First-principles data

LuTeH in P-6m2, (11-20) surface, 7.7 Å film
functional: PBEsol
conduction band minimum below the vacuum level: 3.47 eV